Computed values

| Crystal | System | Method | Remark | Electron-impact ionisation rate coefficient for Maxwellian electrons at kT = 2 eV [m³/s] | Electron-impact ionisation rate coefficient for Maxwellian electrons at kT = 3 eV [m³/s] | Electron-impact ionisation rate coefficient for Maxwellian electrons at kT = 5 eV [m³/s] | Electron-impact ionisation rate coefficient for Maxwellian electrons at kT = 10 eV [m³/s] |
|---|---|---|---|---|---|---|---|
| gaseous HOBr | name: hypobromous acid | binary-encounter-Bethe (BEB) theory on G0W0 levels//ωB97X-D3(BJ) | not checked against measurements | 1.4e-16 | 1.2e-15 | 8e-15 | 4.2e-14 |
| gaseous ClF2 | name: chlorine difluoride | binary-encounter-Bethe (BEB) theory on G0W0 levels//ωB97X-D3(BJ) | not checked against measurements | 2.6e-17 | 3.7e-16 | 3.6e-15 | 2.6e-14 |
| gaseous SrCl2 | name: strontium dichloride | binary-encounter-Bethe (BEB) theory on G0W0 levels//ωB97X-D3(BJ) | not checked against measurements | 4.8e-16 | 3.8e-15 | 2.3e-14 | 1e-13 |
| gaseous Mo(vtms)(CO)5 | name: pentacarbonyl(vinyltrimethylsilane)molybdenum | binary-encounter-Bethe (BEB) theory on G0W0 levels//ωB97X-D3(BJ) | not checked against measurements | 1.5e-15 | 9.4e-15 | 5.4e-14 | 2.7e-13 |
| gaseous FeCpEt(CO) | name: carbonyl(cyclopentadienyl)(ethyl)iron | binary-encounter-Bethe (BEB) theory on G0W0 levels//ωB97X-D3(BJ) | not checked against measurements; a ground state's spin is unsure | 1.1e-15 | 6.7e-15 | 3.6e-14 | 1.7e-13 |
| gaseous Mo(NtBu)(OH)2 | name: (tert-butylimido)dihydroxomolybdenum | binary-encounter-Bethe (BEB) theory on G0W0 levels//ωB97X-D3(BJ) | not checked against measurements; a ground state's spin is unsure | 1.2e-15 | 7e-15 | 3.7e-14 | 1.7e-13 |
| gaseous TaCl4(OEt) | name: tetrachloro(ethoxo)tantalum | binary-encounter-Bethe (BEB) theory on G0W0 levels//ωB97X-D3(BJ) | not checked against measurements | 4.3e-16 | 4.3e-15 | 3.1e-14 | 1.7e-13 |
| gaseous SiH2(NHMe2) | name: (dimethylamine)dihydridosilicon | binary-encounter-Bethe (BEB) theory on G0W0 levels//ωB97X-D3(BJ) | not checked against measurements | 1.2e-15 | 6.3e-15 | 2.9e-14 | 1.2e-13 |
| gaseous AlCl2(NEtMe) | name: dichloro(ethylmethylamido)aluminium | binary-encounter-Bethe (BEB) theory on G0W0 levels//ωB97X-D3(BJ) | not checked against measurements | 4.1e-16 | 3.7e-15 | 2.6e-14 | 1.4e-13 |
| gaseous Nb(iPr)Cl4 | name: tetrachloro(isopropyl)niobium | binary-encounter-Bethe (BEB) theory on Hartree-Fock orbitals with an ωB97M-V threshold | not checked against measurements | 3.4e-16 | 3.4e-15 | 2.6e-14 | 1.5e-13 |
| gaseous PtF5 | name: platinum pentafluoride | binary-encounter-Bethe (BEB) theory on G0W0 levels//ωB97X-D3(BJ) | not checked against measurements | 3.2e-17 | 5.3e-16 | 5.9e-15 | 4.6e-14 |
| gaseous CoCp(SMe2) | name: (cyclopentadienyl)(dimethyl sulfide)cobalt | binary-encounter-Bethe (BEB) theory on G0W0 levels//ωB97X-D3(BJ) | not checked against measurements | 2e-15 | 1e-14 | 4.8e-14 | 2.1e-13 |
| gaseous BCl3(NMe3) | name: trichloro(trimethylamine)boron | binary-encounter-Bethe (BEB) theory on G0W0 levels//ωB97X-D3(BJ) | not checked against measurements | 4.8e-16 | 4.3e-15 | 3e-14 | 1.6e-13 |